{"formula": "indium vanadium telluride InVTe₄", "sg": "P2/m, #10", "case": "under biaxial strain of +0.75% in the (001) plane", "xc": "PBE+D3(BJ)", "mean density of states in a window of roughly ±0.2 eV centred on E_F [states/eV per atom]": 0.760, "spin polarization near the Fermi level [%]": 14.26, "largest local magnetic moment (spin contribution) [μB]": 0.994, "strain energy per atom [meV atom⁻¹]": 0.454, "average in-plane normal stress (+ tensile, − compressive) [GPa]": 0.407}
{"formula": "bismuth titanium oxide BiTiO₃", "sg": "R3̄c, #167", "xc": "DFT (PBEsol)", "mean density of states in a window of roughly ±0.2 eV centred on E_F [states/eV per atom]": 0.421}
{"formula": "Ge₂SbGaTe₅", "sg": "P3m1, #156", "case": "under biaxial strain of +0.8% in the (0001) plane", "xc": "MS2", "mean density of states in a window of roughly ±0.2 eV centred on E_F [states/eV per atom]": 0.259}
{"formula": "TiPt2Se6", "sg": "P-3m1", "case": "+2.4% uniaxial strain along [1-100]", "xc": "DFT-LDA", "mean density of states in a window of roughly ±0.2 eV centred on E_F [states/eV per atom]": 0.273}
{"formula": "NiAg₃ intermetallic", "sg": "Pm3̄m, #221", "xc": "DFT-LDA", "remark": "doubtful", "mean density of states in a window of roughly ±0.2 eV centred on E_F [states/eV per atom]": 0.611}
{"formula": "zirconium nickel telluride Zr₆NiTe₂", "sg": "P6̄2m, #189", "xc": "RPBE", "mean density of states in a window of roughly ±0.2 eV centred on E_F [states/eV per atom]": 0.634}
{"formula": "Ag6ZnIn", "sg": "P4/mmm", "case": "-0.8% uniaxial strain along [100]", "xc": "DFT (PBE)", "mean density of states in a window of roughly ±0.2 eV centred on E_F [states/eV per atom]": 0.297, "strain energy per atom [meV atom⁻¹]": 0.185, "stress along the uniaxial loading direction (positive for tension) [GPa]": -0.343}
{"formula": "InAl₂ intermetallic", "sg": "I4/mmm, #139", "case": "pressure: 8 GPa", "xc": "DFT (PBEsol)", "mean density of states in a window of roughly ±0.2 eV centred on E_F [states/eV per atom]": 0.408}
{"formula": "Cu₂AuBi intermetallic", "sg": "F4̄3m, #216", "xc": "DFT (PBEsol)", "mean density of states in a window of roughly ±0.2 eV centred on E_F [states/eV per atom]": 0.471, "⟨v_F⟩ [10⁵ m/s]": 7.252}
{"formula": "Pd₃AgCu₂Sn₂ intermetallic", "sg": "Pm, #6", "case": "under biaxial strain of +0.8% in the (001) plane", "xc": "DFT (PBE)", "mean density of states in a window of roughly ±0.2 eV centred on E_F [states/eV per atom]": 0.389, "strain energy per atom [meV atom⁻¹]": 0.854, "average in-plane normal stress (+ tensile, − compressive) [GPa]": 1.081}
{"formula": "Cu3Au-type Pt₃Sn", "case": "pressure: 8 GPa", "xc": "DFT (PBEsol)", "mean density of states in a window of roughly ±0.2 eV centred on E_F [states/eV per atom]": 0.295, "⟨v_F⟩ [10⁵ m/s]": 3.109}
{"formula": "VOBr", "case": "freestanding sheet", "xc": "DFT (PBE)", "mean density of states in a window of roughly ±0.2 eV centred on E_F [states/eV per atom]": 0.807, "spin polarization near the Fermi level [%]": 100, "largest local magnetic moment (spin contribution) [μB]": 1.888}
{"formula": "PbZnSiS₄", "sg": "R3m, #160", "xc": "PBE+D3(BJ)", "mean density of states in a window of roughly ±0.2 eV centred on E_F [states/eV per atom]": 0.257}
{"formula": "iron rhodium nitride Fe₃RhN", "sg": "Pm3̄m, #221", "case": "under biaxial strain of -0.8% in the (111) plane", "xc": "DFT-LDA", "mean density of states in a window of roughly ±0.2 eV centred on E_F [states/eV per atom]": 1.281, "spin polarization near the Fermi level [%]": -4.83, "largest local magnetic moment (spin contribution) [μB]": 1.781, "strain energy per atom [meV atom⁻¹]": 1.812, "average in-plane normal stress (+ tensile, − compressive) [GPa]": -3.076}
{"formula": "tantalum titanium silicide TaTi₃Si₄", "sg": "Pmmm, #47", "case": "under biaxial strain of -0.5% in the (100) plane", "xc": "DFT (PBE)", "mean density of states in a window of roughly ±0.2 eV centred on E_F [states/eV per atom]": 0.611, "strain energy per atom [meV atom⁻¹]": 0.572, "average in-plane normal stress (+ tensile, − compressive) [GPa]": -1.067}
{"formula": "zinc arsenide Zn₃As₂", "sg": "Pn3̄m, #224", "xc": "DFT (PBEsol)", "remark": "doubtful", "mean density of states in a window of roughly ±0.2 eV centred on E_F [states/eV per atom]": 0.169}